DFT results

Within PET-OMAD-S (machine-learned potential), Ge₉SnSi₂ (Cm) is found to have a mixing enthalpy with respect to Cm Ge₃Si and Cm Ge₃Sn of 8.919 meV per atom.